Simulation summary

otherwise hydrogen-terminated Si(110) surface, band of the umbrella of CH3 bonded to Si (one mode per cell) at the reacting site before the step SiH2CH3* → SiH* + CH4(g) (at two bonded surface atoms (Si-SiH2CH3 and Si-H)), cell area 1.3 nm² by DFT-PBEsol (remark: not checked against measurements; rough, from few k-points) → IIR per cell (in-plane, x + y) 3.6 km/mol
β-Si₃N₄(0001) surface terminated with 6.0 NH₂ and 6.0 NH per nm², band of the rock of CH3 bonded to Si (the highest in wavenumber of 3 such; 3 modes per cell) at the reacting site after the step N-H* + SiMe3Cl → N-SiMe3* + HCl, cell area 1.5 nm² by r²SCAN+rVV10 (remark: not checked against measurements; the product may have lower forms) → IR intensity per cell with the field normal to the surface 31 km/mol
hydroxyl-terminated wurtzite-type ZnO(101̄0) with 3.0 terminal and 3.0 bridged OH per nm² plus 3.0 coadsorbed H₂O per nm², band of the O-H stretch of OH bonded to Zn (4 modes per cell), cell area 1.3 nm² by r²SCAN+rVV10 (remark: not checked against measurements) → IR intensity per cell with the field normal to the surface 44 km/mol
hydroxylated α-cristobalite SiO₂(101) (single silanols, 4.9 OH/nm²), band of the bend of CH bonded to two C and Hf (the 4th highest in wavenumber of 5 such; 6 modes per cell) at the reacting site after the step O-H* + Hf(MeCp)2Me(OMe) → O-Hf(MeCp)2(OMe)* + CH4, cell area 1.6 nm² by r²SCAN+rVV10 (remark: not checked against measurements; the product may have lower forms) → IR intensity per cell with the field normal to the surface 35 km/mol